Calculated properties

compound; space group; case; functional; remark; result
diamond cubic Si; Fd-3m; Sb on Si's site next to interstitial N, net spin 1 μB at charge +1 and 0 μB at charge 0; DFT (r2SCAN); "the carrier changes its orbital on the way; such barriers missed their lab check, and real ones can be far lower"; Marcus capture barrier (hole capture at charge 0) 0.02 eV
monoclinic HfO2; P21/c; Mg on Hf's site, net spin 1 μB at charge -1 and 0 μB at charge -2; DD-r2SCAN; "one charge is never the lowest (negative U); from an extrapolated curve; such barriers missed their lab check, and real ones can be far lower"; Marcus capture barrier (electron capture at charge -1) 2.34 eV